{"compound": "cubic diamond (C)", "system": "Ga_C, charge 0, spin 1/2, about C3v symmetry, nucleus: C with 3 C at 1.49 to 1.50 Å and 1 Ga at 1.86 Å, with the most spin", "method": "HSE06", "isotropic HFCC for ¹³C [MHz]": 47.2, "axial component b of the carbon-13 hyperfine tensor (A∥ = a + 2b) [MHz]": 42.7, "spin-up minus spin-down electron count in the atom's Voronoi cell [electrons]": 0.345, "s contribution to the site's PAW-sphere spin magnetisation [electrons]": 0.014, "p-projected spin magnetization within the atom's PAW sphere [electrons]": 0.230}
{"compound": "4H-SiC", "system": "Ag_i, 4H polytype, charge 0, spin 1/2, about Cs symmetry, nucleus: C with 4 Si at 1.88 to 1.90 Å, 2.88 Å from the atom with the most spin, mean of 2 alike", "method": "DD-PBE0 on HSE06 geometries", "remark": "this charge is never the stable one", "isotropic HFCC for ¹³C [MHz]": 14.8, "axial component b of the carbon-13 hyperfine tensor (A∥ = a + 2b) [MHz]": 2.96, "spin-up minus spin-down electron count in the atom's Voronoi cell [electrons]": 0.035}